Simulation summary

orthorhombic calcium titanium oxide in Pnma, #62 / r2SCAN / ε_∞ (r2SCAN): 5.63; vs measured: electronic permittivity 6.3 (perovskite)